Q: What does WC give for a (110) film of Ta2W (about 9 Å thick ({611} on the underlying cubic axes), with Mn for the outermost W)?
A: The D(E) averaged from about 0.2 eV below to about 0.2 eV above EF is 1.036 states/eV per atom, the spin polarization near the Fermi level is -1.24 % and the maximum local spin moment is 2.741 μB.

Q: What does GGA-PBEsol give for the (0 1 0) facet of intermetallic La₈AgGa₂ [C2/m, monoclinic] (d_slab = 7.7 Å)?
A: The D(E) averaged from about 0.2 eV below to about 0.2 eV above EF is 1.196 states/eV per atom.

Task: estimate the GGA-PBEsol result for the (112̄0) facet of ZrMo₂SiC₄ [P3m1, trigonal] (d_slab = 3.4 Å).
Answer: D(E) averaged from about 0.2 eV below to about 0.2 eV above EF 0.622 states/eV per atom

Q: What does DFT-LDA give for intermetallic MgTaIr₂ [P4/mmm, tetragonal]?
A: The D(E) averaged from about 0.2 eV below to about 0.2 eV above EF is 0.584 states/eV per atom and the ⟨vF⟩ is 5.593 10⁵ m/s.

Q: What does GGA-PBEsol give for the (110) surface of Ca3Zn2Ge4 [C2/m] (11.7 Å film)?
A: The D(E) averaged from about 0.2 eV below to about 0.2 eV above EF is 0.304 states/eV per atom.

Task: estimate the r²SCAN+SOC result for MgRu2Ge2 [I4/mmm].
Answer: D(E) averaged from about 0.2 eV below to about 0.2 eV above EF 0.218 states/eV per atom

Task: estimate the DFT-LDA result for the (1 0 0) facet of intermetallic CoPd₅ [Cmmm, orthorhombic] (d_slab = 7.6 Å).
Answer: D(E) averaged from about 0.2 eV below to about 0.2 eV above EF 1.662 states/eV per atom and maximum local spin moment 2.160 μB

Q: What does rev-vdW-DF2 give for a sheet of WMoTe4 [Pmn21] (2 layers)?
A: The D(E) averaged from about 0.2 eV below to about 0.2 eV above EF is 0.205 states/eV per atom.